Computed values

A neutral Ta vacancy (site 2 of 2) in Ta<sub>3</sub>Mo [Immm] (36-atom cell, Ta-rich) was studied in SOGGA (remark: doubtful: it includes the strain energy of another functional's geometry), where its formation energy equals 3.9 eV.
Within r2SCAN, a neutral Ge vacancy in Mg<sub>3</sub>Rh<sub>3</sub>Ge [R-3m] (28-atom cell, from the pure elements) is found to have a formation energy of 3.6 eV.
Within r2SCAN+SOC, a neutral native Se interstitial in Sr<sub>2</sub>Cu<sub>2</sub>ZrSe<sub>5</sub> [C2/m] (30-atom cell, from the pure elements) (remark: doubtful: it includes the strain energy of another functional's geometry) is found to have a formation energy of 1.6 eV.
Within r2SCAN+SOC, a neutral Ta vacancy (site 3 of 4) in Ta<sub>4</sub>NbV<sub>3</sub>C<sub>4</sub> [P3m1] (48-atom cell, from the pure elements) is found to have a formation energy of 5.2 eV.
Within rVV10, a neutral Pt antisite on the Sn site (site 2 of 2) in Sn<sub>4</sub>PtS<sub>10</sub> [P-3m1] (45-atom cell, from the pure elements) is found to have a formation energy of -0.2 eV.
A neutral native Se interstitial in Hg<sub>2</sub>Zn<sub>2</sub>Se<sub>3</sub>Te [P-4m2] (32-atom cell, from the pure elements) was studied in LDA (remark: doubtful: it includes the strain energy of another functional's geometry), where its formation energy equals 1.2 eV.
Within r2SCAN, a neutral Rh antisite on the Cu site (next to 12 Cu) in RhCu<sub>7</sub> [Fm-3m] (32-atom cell, Rh-rich) is found to have a formation energy of 0.5 eV.
Within PET-OMat-S (machine-learned potential), a neutral Al antisite on the In site in InAl<sub>3</sub>As<sub>4</sub> [P3m1] (32-atom cell, from the pure elements) is found to have a formation energy of -0.7 eV.
Within PET-OMAD-S (machine-learned potential), a neutral Sn antisite on the Ag site in MgAg<sub>2</sub>Sn [P4/mmm] (32-atom cell, from the pure elements) is found to have a formation energy of 0.4 eV.
Within r2SCAN+rVV10, a neutral Ba vacancy (site 1 of 2) in BaWN<sub>3</sub> [P1] (30-atom cell, from the pure elements) (remark: doubtful) is found to have a formation energy of 6.0 eV.
A neutral Zn vacancy in AgZn<sub>2</sub>GaO<sub>4</sub> [I-42m] (32-atom cell, from the pure elements) was studied in SevenNet-0+D3(BJ) (machine-learned potential), where its formation energy equals 3.8 eV.
A neutral native Cd interstitial in Cd<sub>3</sub>ZnS<sub>3</sub>Se [Amm2] (32-atom cell, from the pure elements) was studied in r2SCAN, where its formation energy equals 2.3 eV.
A neutral Zn antisite on the Hg site in HgZn<sub>2</sub>SSe<sub>2</sub> [Cm] (36-atom cell, from the pure elements) was studied in r2SCAN+D3(BJ), where its formation energy equals -1.2 eV.
A neutral Ba vacancy in Ba<sub>4</sub>SrB<sub>3</sub>N<sub>6</sub> [Im-3m] (28-atom cell, from the pure elements) was studied in HSE06 (remark: doubtful: it includes the strain energy of another functional's geometry), where its formation energy equals -1.0 eV.
Within r2SCAN+SOC, a neutral Si vacancy (site 2 of 3) in La2Rh3ZnSi4 [P-4m2] (40-atom cell, from the pure elements) (remark: doubtful: it includes the strain energy of another functional's geometry) is found to have a formation energy of 2.0 eV.
Within r2SCAN+rVV10, a neutral Ga vacancy (site 2 of 5) in Sc<sub>3</sub>ZrGa<sub>12</sub> [P4/mmm] (32-atom cell, from the pure elements) (remark: doubtful) is found to have a formation energy of 0.7 eV.
Within r2SCAN, a neutral C vacancy in Zr<sub>4</sub>AlC<sub>2</sub>Sb [P-6m2] (32-atom cell, from the pure elements) is found to have a formation energy of 3.2 eV.
A neutral interstitial O atom in Cd<sub>6</sub>SSe<sub>5</sub> [P31m] (36-atom cell, from the pure elements) was studied in PBEsol, where its formation energy equals 0.0 eV.
A neutral interstitial Li atom in Ta<sub>2</sub>O<sub>5</sub> (ditantalum pentoxide) [Cmmm] (28-atom cell, from the pure elements) was studied in r2SCAN, where its formation energy equals -1.3 eV.
A neutral Pt vacancy in LaPtCu<sub>4</sub> [F-43m] (24-atom cell, from the pure elements) was studied in optB88-vdW (remark: doubtful: it includes the strain energy of another functional's geometry), where its formation energy equals 2.0 eV.
Within LDA, a neutral Si antisite on the Ge site (site 3 of 7) in Ge<sub>7</sub>SiC<sub>4</sub> [P3m1] (36-atom cell, from the pure elements) (remark: doubtful: it includes the strain energy of another functional's geometry) is found to have a formation energy of -0.6 eV.
A neutral In antisite on the As site (site 1 of 5) in In<sub>2</sub>Ga<sub>2</sub>BAs<sub>5</sub> [Cm] (50-atom cell, from the pure elements) was studied in LDA (remark: doubtful: it includes the strain energy of another functional's geometry), where its formation energy equals 1.2 eV.
Within r2SCAN, a neutral native S interstitial in Mg<sub>2</sub>In<sub>3</sub>MnS<sub>8</sub> [R-3m] (28-atom cell, from the pure elements) is found to have a formation energy of 1.2 eV.
Within TPSS, a neutral Nb antisite on the Zr site in ZrNbGe<sub>2</sub>Sb<sub>2</sub> [P4mm] (24-atom cell, from the pure elements) (remark: doubtful: it includes the strain energy of another functional's geometry) is found to have a formation energy of 0.9 eV.
Within HSE06, a neutral S antisite on the Te site (site 2 of 3) in BaAg<sub>2</sub>SiSTe<sub>3</sub> [P1] (32-atom cell, from the pure elements) (remark: doubtful: it includes the strain energy of another functional's geometry) is found to have a formation energy of -0.6 eV.
Within PBEsol, a neutral Ag vacancy (site 2 of 5) in Ag<sub>5</sub>In<sub>3</sub> [P3m1] (32-atom cell, Ag-rich) (remark: doubtful) is found to have a formation energy of 0.8 eV.
A neutral Mo vacancy in MoCo<sub>2</sub>Al [P4/mmm] (32-atom cell, from the pure elements) was studied in r2SCAN, where its formation energy equals 3.3 eV.
A neutral Ir vacancy (next to 9 Ir and 3 Rh) in Ir<sub>4</sub>Rh [R-3m] (35-atom cell, Rh-rich) was studied in SevenNet-0 (machine-learned potential), where its formation energy equals 1.4 eV.
Within PBEsol, a neutral interstitial N atom in Pt<sub>5</sub>CuP [P4/mmm] (28-atom cell, from the pure elements) is found to have a formation energy of 2.1 eV.
Within MACE-MPA-0 (machine-learned potential), a neutral O vacancy (4-fold site) in Li<sub>2</sub>SiO<sub>3</sub> (dilithium metasilicate) [Cmc2<sub>1</sub>] (36-atom cell, from the pure elements) is found to have a formation energy of 5.9 eV.
Within PBEsol, a neutral Te antisite on the In site in a sheet of AuInTe<sub>2</sub> (32-atom cell, from the pure elements) is found to have a formation energy of 2.1 eV.
A neutral Sc antisite on the Ni site (site 2 of 4) in Sc<sub>3</sub>Ni<sub>8</sub>Sn [Cm] (36-atom cell, from the pure elements) was studied in PBEsol, where its formation energy equals 1.3 eV.